a-As2Se3, one H2O molecule, at one cell's lowest site, centred 2.62 Å from the nearest atom of the undisturbed glass, closest contact H to Se 2.44 Å, at rest by r2SCAN+rVV10 (remark: a learned potential made the glass) -> molecular Bader charge -0.06 e, max. bond length (molecule) 0.977 Å, max. glass-atom displacement 0.37 Å, energy cost of deforming the glass 0.09 eV
a-GeSe, one H2O molecule, at one cell's lowest site, centred 2.63 Å from the nearest atom of the undisturbed glass, closest contact H to Se 2.17 Å, at rest by r2SCAN+rVV10 (remark: a learned potential made the glass) -> molecular Bader charge -0.05 e, max. bond length (molecule) 0.998 Å, max. glass-atom displacement 0.36 Å, energy cost of deforming the glass 0.41 eV
amorphous GeSe2, one CH4 molecule, at one cell's lowest site, centred 1.9 Å from the nearest atom of the undisturbed glass, closest contact H to Se 2.99 Å, at rest by r2SCAN+rVV10 (remark: a learned potential made the glass; counted from a lower form of the glass) -> molecular Bader charge -0.03 e, max. bond length (molecule) 1.093 Å, max. glass-atom displacement 2.05 Å, energy cost of deforming the glass 0.02 eV
a-GeO2, one triplet O2 molecule, at one cell's lowest site, centred 3.22 Å from the nearest atom of the undisturbed glass, closest contact O to O 3.14 Å, at rest by r2SCAN+rVV10 (remark: a learned potential made the glass; the search can miss sites where the gas takes an electron or reacts) -> molecular Bader charge -0.01 e, fraction of the free-molecule spin retained on the molecule 0.99, intramolecular bond distance 1.224 Å, max. glass-atom displacement 0.05 Å, energy cost of deforming the glass 0.00 eV
a-GeS2, one HF molecule, at one cell's bottleneck, centred 2.38 Å from the nearest atom of the undisturbed glass, closest contact H to S 2.01 Å, at the transition state by r2SCAN+rVV10 (remark: a learned potential made the glass) -> molecular Bader charge -0.08 e, intramolecular bond distance 0.966 Å, max. glass-atom displacement 0.78 Å, energy cost of deforming the glass 0.29 eV
a-Y2O3, one H2 molecule, at one cell's bottleneck, in a ring of 3 Y and 3 O atoms, centred 1.81 Å from the nearest atom of the undisturbed glass, closest contact H to Y 2.10 Å, at the transition state by r2SCAN+rVV10 (remark: a learned potential made the glass; for the intact gas, which may also react with the glass) -> molecular Bader charge -0.04 e, intramolecular bond distance 0.757 Å, max. glass-atom displacement 0.28 Å, energy cost of deforming the glass 0.45 eV
amorphous ZrSiO4, one H2O molecule, at one cell's lowest site, centred 2.35 Å from the nearest atom of the undisturbed glass, closest contact H to O 1.55 Å, at rest by r2SCAN+rVV10 (remark: a learned potential made the glass; for the intact gas, which may also react with the glass) -> molecular Bader charge -0.01 e, max. bond length (molecule) 1.001 Å, max. glass-atom displacement 0.40 Å, energy cost of deforming the glass 0.48 eV